Simulation summary

Ni4Pt(110) slab [I4/m, #87], film 4.0 angstroms in thickness
functional: DFT (PBEsol)
density of states within about 0.2 eV of the Fermi energy: 2.015 states/eV per atom
spin polarization near EF: -69.32 %
highest spin magnetic moment among all atomic sites: 0.838 μB

CoNiZr4 [I422, #97]
functional: HSE06 hybrid DFT
density of states within about 0.2 eV of the Fermi energy: 0.815 states/eV per atom